Simulation summary

freestanding HfO2 membrane with (110) faces and 6 cation layers, derived from the tetragonal P42/nmc polymorph, indexed on a 3.6 × 3.6 × 5.2 Å cell, 1×2 cell, bare, held to its symmetry | one-shot HSE06 on r2SCAN+rVV10 orbitals and geometries (remark: this method missed its lab check; keeps its phase only while its symmetry is held; the k-mesh can miss a band edge) | ionization energy (IE) from the bulk VBM to the mean vacuum level of the two faces 9.29 eV
free-standing ZrO2 slab (parent phase: polar orthorhombic Pca21, orientation: (111), cation layers: 2), polar axis c, 1×2 cell, with 1 × (O²⁻ added on the positive face and O²⁻ taken off on the negative face) per 92 Å² cell, faces named by its polarization as cut | r2SCAN+rVV10 (remark: not checked against measurements; the film left that phase as it relaxed, and what it became depends on the search; the k-mesh can miss a band edge) | ionization energy I at the face with positive polarization charge 7.13 eV | ionisation energy I of the surface with negative bound charge 7.09 eV | EA (positive polar face) 2.82 eV | electron affinity (EA) on the face with negative polarisation charge 2.79 eV | theoretical bandgap energy (counting any surface states) 4.31 eV
m-Hf0.5Zr0.5O2 (011) slab in vacuum (P21/c, 8 cation layers), Hf and Zr in alternate planes, 1×2 cell, bare | one-shot HSE06 on r2SCAN+rVV10 orbitals and geometries (remark: not checked against measurements; the k-mesh can miss a band edge) | VBM depth below the mean vacuum level of the two faces 7.05 eV | E_vac − E_CBM averaged over both faces 1.65 eV | theoretical bandgap energy (counting any surface states) 5.40 eV